PET-OMat-S (machine-learned potential) run on Sr₂PtAgAs₂ [P6̄m2, hexagonal] finished: stiffness matrix element C44 = 23.34 GPa
SevenNet-l3i5 (machine-learned potential) run on InGaBi2 [P42/nmc] finished: stiffness matrix element C44 = 2.46 GPa, Hill-averaged Poisson ratio = 0.446, longitudinal wave speed c_L in a polycrystal = 1.964 km/s, isotropic aggregate V_S = 0.616 km/s, θ_D^el = 67.02 K
PET-OMat-S (machine-learned potential) run on SnGeSTe [R3m, rhombohedral] finished: stiffness matrix element C44 = 22.74 GPa, Hill-averaged Poisson ratio = 0.263
MEAM (force field) run on FeCoNi [I4mm, tetragonal] finished: stiffness matrix element C44 = 84.82 GPa
PET-OMAD-S (machine-learned potential) run on GaAlAsBi [R3m] finished: stiffness matrix element C44 = 22.70 GPa
PET-OMat-S (machine-learned potential) run on HfZrN₂ [P4/mmm, tetragonal] finished: stiffness matrix element C44 = 102.0 GPa, Hill-averaged Poisson ratio = 0.274, longitudinal wave speed c_L in a polycrystal = 6.374 km/s, isotropic aggregate V_S = 3.559 km/s, θ_D^el = 516.8 K
SevenNet-0+D3(BJ) (machine-learned potential) run on InGaSSe [R3m, rhombohedral] finished: stiffness matrix element C44 = 7.69 GPa
PET-OMat-S (machine-learned potential) run on RhCo [P6̄m2, hexagonal] finished: stiffness matrix element C44 = 90.14 GPa
MACE-MPA-0 (machine-learned potential) run on CsRbH2 [R-3m] finished: stiffness matrix element C44 = 10.58 GPa
PET-MAD-S 1.6 (machine-learned potential) run on Hf2TiC3 [P-3m1] finished: stiffness matrix element C44 = 186.0 GPa, Hill-averaged Poisson ratio = 0.184, longitudinal wave speed c_L in a polycrystal = 6.645 km/s, isotropic aggregate V_S = 4.135 km/s, θ_D^el = 596.7 K
SevenNet-0 (machine-learned potential) run on KMg4AsO3 [P-6m2] finished: stiffness matrix element C44 = 12.37 GPa, Γ-point frequency of the computational cell's topmost phonon branch = 531.6 1/cm
PET-OMat-S (machine-learned potential) run on La₂Pd₄Zn₃Ge₃ [P6/mmm, hexagonal] finished: stiffness matrix element C44 = 29.02 GPa
MACE-MPA-0 (machine-learned potential) run on In2GaAsSb2 [P3m1] finished: stiffness matrix element C44 = 17.32 GPa, Hill-averaged Poisson ratio = 0.308, hardness (Vickers, empirical estimate) = 3.068 GPa
MACE-MPA-0 (machine-learned potential) run on ErRuNiSi2 [I-4m2] finished: stiffness matrix element C44 = 72.07 GPa
CHGNet 0.3.0 (machine-learned potential) run on MoNbO₄ [P4̄2₁m, tetragonal] (remark: doubtful: it relaxed to a cell whose proportions differ from the given one's by over 8%) finished: stiffness matrix element C44 = 39.08 GPa, Γ-point frequency of the computational cell's topmost phonon branch = 688.5 1/cm, Hill-averaged Poisson ratio = 0.385
PET-OMAD-S (machine-learned potential) run on HfTi₂N₃ [P3̄m1, trigonal] finished: stiffness matrix element C44 = 192.2 GPa, Hill-averaged Poisson ratio = 0.247, longitudinal wave speed c_L in a polycrystal = 7.262 km/s, isotropic aggregate V_S = 4.207 km/s, θ_D^el = 644.7 K
DFT (PBEsol) run on InAlO3 [R32] finished: stiffness matrix element C44 = 83.00 GPa, Hill-averaged Poisson ratio = 0.305, longitudinal wave speed c_L in a polycrystal = 7.346 km/s, isotropic aggregate V_S = 3.892 km/s, θ_D^el = 589.7 K
PET-OMat-S+D3(BJ) (machine-learned potential) run on Ga2SeS [P-6m2] finished: stiffness matrix element C44 = 10.46 GPa, Hill-averaged Poisson ratio = 0.226
MACE-MPA-0 (machine-learned potential) run on K2TaNbO6 [P4/mmm] finished: stiffness matrix element C44 = 88.73 GPa, Hill-averaged Poisson ratio = 0.235, longitudinal wave speed c_L in a polycrystal = 7.422 km/s, isotropic aggregate V_S = 4.365 km/s, θ_D^el = 609.2 K
PET-OMat-S (machine-learned potential) run on MgGeN2 [R3m] finished: stiffness matrix element C44 = 55.80 GPa, Hill-averaged Poisson ratio = 0.265, longitudinal wave speed c_L in a polycrystal = 7.204 km/s, isotropic aggregate V_S = 4.077 km/s, θ_D^el = 584.4 K
DFT (PBEsol) run on Sn₂Ge₃Si₃ [P3m1, trigonal] (remark: doubtful) finished: stiffness matrix element C44 = 32.49 GPa, Hill-averaged Poisson ratio = 0.273, hardness (Vickers, empirical estimate) = 5.281 GPa
Stillinger-Weber (force field) run on Cd₄Hg₂Se₅S [P3m1, trigonal] finished: stiffness matrix element C44 = 24.77 GPa, Γ-point frequency of the computational cell's topmost phonon branch = 356.8 1/cm, alloy formation enthalpy from the P3m1 parent compounds Cd₂HgS₃ and Cd₂HgSe₃ = 5.530 meV atom⁻¹, Hill-averaged Poisson ratio = 0.282, longitudinal wave speed c_L in a polycrystal = 3.751 km/s, isotropic aggregate V_S = 2.067 km/s
Stillinger-Weber (force field) run on Zn₄SSeTe₂ [P3m1, trigonal] finished: stiffness matrix element C44 = 27.32 GPa, Hill-averaged Poisson ratio = 0.324, longitudinal wave speed c_L in a polycrystal = 5.013 km/s, isotropic aggregate V_S = 2.555 km/s, θ_D^el = 291.8 K
SevenNet-0 (machine-learned potential) run on Co2Cu [P-3m1] finished: stiffness matrix element C44 = 32.56 GPa, Hill-averaged Poisson ratio = 0.372